Calculated properties

| Compound | Space group | Case | Theory | Remark | Result |
|---|---|---|---|---|---|
| hydroxylated α-Al2O3(0001), with 15.3 bridging OH per nm² | - | C atom (bonded to 2 H, C and In; one of 3 alike) of intact adsorbed InEt3, coverage 0.73 per nm² | r2SCAN ΔSCF on r2SCAN+rVV10 geometries | not checked against measurements | core-level C 1s binding-energy shift (relative to C bonded to 2 H, C and In in gaseous InEt3) -1.36 eV; initial-state part of the C 1s shift (relative to C bonded to 2 H, C and In in gaseous InEt3) -0.55 eV; final-state (screening) part of the C 1s shift (relative to C bonded to 2 H, C and In in gaseous InEt3) -0.81 eV |
| BBB(ads) on RuAl(100) with Al termination | - | - | rev-vdW-DF2 | - | minimum adsorbate–surface B–Al distance 2.15 Å; minimum adsorbate–surface B–Ru distance 2.37 Å; d_B–B of the adsorbed species 1.59 Å |
| interstitial O2 molecule in amorphous In-Ga-Zn oxide (In:Ga:Zn = 2:3:1) | - | at a site beside a void where it rests at charge 0 as a triplet O2 molecule, with O bonded to no metal, and O bonded to no metal | DD-PBE0 | a learned potential made the glass; not checked against measurements, and a related check on crystals missed; one site in one model | (0/2-) CTL below the CBM 1.07 eV; (0/-) CTL below the CBM 1.04 eV; (-/2-) CTL below the CBM 1.09 eV |
| antiperovskite InY3C | - | r2SCAN structure | HSE06 + Boltzmann transport with a constant relaxation time | the same calculation in r2SCAN missed its lab check on Hall coefficients for a constant mean free path; its Fermi surface is small, so slight doping could change this greatly | 295 K ordinary Hall coeff. (low field, − for electrons, + for holes) -198 ×10⁻¹⁰ m³/C |
| wurtzite GaN | P63mc | Mg on Ga's site next to a vacancy of N, charge +1, spin 1/2, about Cs symmetry, nucleus: Ga with 4 N at 1.93 to 1.98 Å, 3.06 Å from the atom with the most spin, mean of 2 alike, the lower in isotropic coupling's size of 2 such | hybrid DFT (HSE06) | this charge is never the stable one; rough, as it's sensitive to the k-mesh; the isotropic part lacks core polarization | gallium-69 hyperfine parameter along the principal axis of weakest coupling 19.3 MHz; gallium-69 hyperfine parameter along the principal axis of second-strongest coupling 19.6 MHz; ⁶⁹Ga A-tensor eigenvalue of largest magnitude 24.7 MHz |
| (111) surface of iridium with 25% of its fcc hollows occupied by oxygen in a 2×2 superstructure | - | Cl atom (bonded to Ta, and to Ir of the surface; one of 2 alike) of intact adsorbed TaCl5, coverage 0.98 per nm² | RPBE ΔSCF on r2SCAN+rVV10 geometries | its lab check passed, but had no case like this; at best metastable, as a reacted form is lower; a bond of the surface opens | Cl 2p3/2 binding energy (referenced to the Fermi level, calibrated to one measured line) 197.96 eV |
| wz-AlN:Mg,Ta with 16.7% Mg and 8.33% Ta as percentages of all cation sites | - | stress-free, one quasi-random Al36Mg8Ta4N48 cell, uniform polarization reversal through the layered hexagonal structure | DFT (PBEsol) | not checked against measurements | switching barrier Eb 107.9 meV per formula unit; energy offset of the reversed-polarization state from the starting state, without dopant migration 6.4 meV per formula unit; switched charge density along c divided by two (Ps) 126.1 μC/cm² |
| amorphous Si3N4 with 4.3 NH2 and 4.3 NH per nm² | - | reaction N-H* + HfCl4 → N-HfCl3* + HCl at a full inhibitor layer of hexafluoroacetylacetone (enol) (bound by Hhfac + NH2* → C5HO2F6* + NH3; 1.7 per nm²), less one molecule per cell,, 1.16 nm² cell, gas at 10 Pa | transition-state theory on optB88-vdW//r2SCAN+rVV10 | not checked against measurements; an unconfirmed saddle; its edge-sharing tetrahedra may be unusually reactive; one patch of a glass that a learned potential made; the slab has a lower form; with estimated vibrations | log10 of the net rate per site in s⁻¹ at 150 °C, for this reaction in the absence of competing ones -3.1; log10 of the net rate per site in s⁻¹ at 250 °C, for this reaction in the absence of competing ones 0.2; log10 of the net rate per site in s⁻¹ at 350 °C, for this reaction in the absence of competing ones 2.3 |
| β-Ga2O3 | - | H dopant on an O site, threefold (two tetrahedral Ga neighbors) O site, charge +1, no free-carrier scattering, 1e20 defects/cm³ | r2SCAN + T-matrix and Boltzmann transport | this method missed its lab check on dopants that give free carriers; the defect's scattering is probably a little low; the longest shear waves are probably too slow | average phonon-defect relaxation rate 1/τ at 1 THz, force-constant change only 0.18 ns⁻¹ |
| substitution equilibrium [Cr(H2O)6]³⁺ + Cl⁻ ⇄ [CrCl(H2O)5]²⁺ + H2O in aqueous medium | - | - | PBE0-D3(BJ)/SMD//B3LYP-D4 with no outer waters | the same calculation in ωB97M-V/SMD missed its lab check; the method's mean absolute error on like measurements is 8.8 log units | log10 of the association constant at 25 °C 12.4 |
| am-SiO2 with a surface concentration of 4.1 Si-CH3 moieties per nm² | - | C atom (in C2H4; bonded to 2 H and C, and to C of the surface) of reacted C2H4 (turned into C3H7 (with CH3 from the slab, on Si)), coverage 0.69 per nm² | PBEsol ΔSCF on r2SCAN+rVV10 geometries | its lab check passed, but had no case like this; one small patch, and a learned potential made the glass; other products may be lower | EB(C 1s) (adsorbate-free surface E_vac = 0, calibrated to one experimental line) 289.83 eV |
| shorted capacitor of wurtzite Al0.67Sc0.33N (0001) on Pt(111) and under Al(111) | - | 8 cation planes thick, ordered alloy with zigzag chains of the rarer cation, fcc Pt and fcc Al strained to fit the film, abrupt single-domain model, polarized toward the top interface, planes counted from the interface that the polarization points away from | r2SCAN+rVV10 | not checked against measurements | out-of-plane polar shift between the cation and anion sublattices at cation layer 7 0.47 Å; out-of-plane polar shift between the cation and anion sublattices at cation layer 8 0.51 Å |
| gas-phase electron-impact dissociative ionization WF4(NH2) + e⁻ → F⁺ + WF3(NH2) + 2e⁻ | - | - | PBE0-D3(BJ)//ωB97X-D3(BJ) | not checked against measurements | Eth (thermochemical, 0 K) 22.79 eV |
| zinc-blende Al0.67Sc0.33N co-doped with 4.17% Ca on the cation sublattice and 4.17% O on the anion sublattice | - | stress-free, one quasi-random Al30Sc16Ca2N46O2 cell | r2SCAN+rVV10 | - | V per cation 23.74 Å3 |
| amorphous HfO2 with 6.7 OH per nm² | - | butanal adsorbed, 1.19 nm² cell, gas at 10 Pa | transition-state theory on optB88-vdW//r2SCAN+rVV10 | not checked against measurements; one patch of a glass that a learned potential made | log10 of the equilibrium fractional coverage by the intact molecule at 250 °C, ignoring reactions -2.5 |
| gaseous SnOI2 | - | name: diiodooxotin | r2SCAN-D4//ωB97X-D3(BJ) | not checked against measurements | vertical ionisation energy (VIE) 9.37 eV; adiabatic ionisation potential (AIP) 9.01 eV; adiabatic electron affinity Eea 3.08 eV |